## Bi$_3$FO$_{14}$Se$_5$ (P2$_1$, monoclinic)
r²SCAN results
bulk modulus: 31 GPa

## Ac$_2$O$_6$Se (Fm$\bar{3}$m, cubic)
r2SCAN shifted to the HSE06 gap results
direct-transition absorption onset at α = 10 × 10⁴ cm⁻¹: 6.46 eV
absorption coefficient at 589 nm from direct transitions: 0.00 per μm
ideal PCE at 0.5 μm absorber thickness (direct transitions only): 0.0 %

## CuPd$_2$Pt$_2$ (Immm, orthorhombic)
r²SCAN results
saturation magnetization: 0.14 T
spin polarisation at the Fermi level: -33 %

## MgRb$_2$S$_4$Ti (I$\bar{4}$, tetragonal)
r2SCAN+rVV10 results
E above hull: 79 meV/atom
E$_{coh}$: 4.14 eV per atom
volumetric mass density: 2.71 g cm⁻³